Simulation summary

r2SCAN meta-GGA predicts that CaScCF (P4/mmm) has an E_f of -1.71 eV/atom.

r2SCAN+U predicts that CuCrTiO₄ (P6₃) has an E_f of -2.32 eV/atom.

r2SCAN meta-GGA gives YInW₂N₆ (P2₁/c) an E_f of -0.72 eV/atom.

PBE0 gives SiO₂ (silicon dioxide) (I4̄2d) an E_f of -2.90 eV/atom. Experimentally, SiO2 (low-quartz, P3121) has a formation enthalpy of -910.6 kJ/mol (298 K).

r2SCAN meta-GGA gives SrCrCoPdP₃ (P2₁/m) an E_f of -0.64 eV/atom.

r2SCAN meta-GGA predicts that Mn₄AlSnGe (P4mm) has an E_f of -0.09 eV/atom.

r2SCAN+rVV10 gives Bi₂MnSnS₆ (C2/m) an E_f of -0.59 eV/atom.

r2SCAN meta-GGA predicts that La₂Ge₂VN₅ (P4̄) has an E_f of -0.95 eV/atom.

r2SCAN meta-GGA gives LiGdHfO4 (Pnnm) an E_f of -3.44 eV/atom.

HSE06 hybrid DFT predicts that SrCoN (Cmcm) has an E_f of -0.55 eV/atom.

r2SCAN meta-GGA gives Mo₂SiO₅ (R32) an E_f of -2.28 eV/atom.

HSEsol gives CsBPO₄F (P3) an E_f of -2.63 eV/atom.